Compound; Symmetry; Case; Functional; Remark; E_vac − E_F [eV]
MnCoPt2Ni2; P2/m; (001) surface, 12.7 Å film; DFT (r2SCAN); -; 4.85
scandium manganese silicide ScMnSi; P4/nmm, #129; (100) surface plane, 9.4 Å thick film; DFT (PBEsol); -; 3.99
HfCuZn; P-6m2; (11-20) surface, 8.6 Å film; hybrid DFT (HSE06); -; 4.42
Fe-Pt-Zn compound FePt2Zn; P4/mmm, #123; (110) surface plane, 3.9 Å thick film; hybrid DFT (HSE06); -; 4.80
SrLa2Cu6; -; (10-10) film, about 13 Å thick ({11-20} on the underlying hexagonal axes); WC; -; 3.00
MnFe2Ni3; P4/nmm; (100) surface, 7.0 Å film; hybrid DFT (HSE06); doubtful; 4.26
LaFeSi2; R-3m; (11-20) surface, 5.9 Å film; DFT (PBEsol); doubtful; 3.82
Ba-Au-Ni-Sn compound BaAuNiSn2; P4/nmm, #129; (100) surface plane, 9.4 Å thick film; DFT (PBEsol); -; 3.72
magnesium platinum palladium boride Mg2Pt4Pd2B; I4/mmm, #139; (101) surface plane, 18.6 Å thick film; r2SCAN+rVV10; -; 5.02
lanthanum copper silicide La2CuSi; R3m, #160; (11-20) surface plane, 4.2 Å thick film; hybrid DFT (HSE06); -; 2.74
PtAuAg2; P-6m2; (11-20) surface, 5.6 Å film; MS-PBEl; -; 4.44
Au4InSnSb2; I4/mmm; (100) surface, 14.1 Å film; DFT (r2SCAN); -; 4.50